Calculated properties

## Si-site vacancy close to the interface of a HfO2/SiO2 bilayer on Si(110), in Si, d = 6.5 Å from interface 1 (top Si(110) face/SiO2), site CN = 4 (Si)
HSE06 results
remark: one site in one model; shallow levels aren't counted; a nearby site is lower; a lower state of another sort isn't counted; a broken-symmetry spin state
preferred charge state for a Fermi level at the Si valence-band edge: 1 e
stable charge state at the Si CBM: -2 e

## a Si vacancy near the interface of Si4O5N2 on Si(001), 7.7 Å into the Si from interface 1, at a site bonded to 4 Si
HSE06 results
remark: one site in one model; shallow levels aren't counted; a nearby site is lower; a lower state of another sort isn't counted; a broken-symmetry spin state
preferred charge state for a Fermi level at the Si valence-band edge: 1 e
stable charge state at the Si CBM: -2 e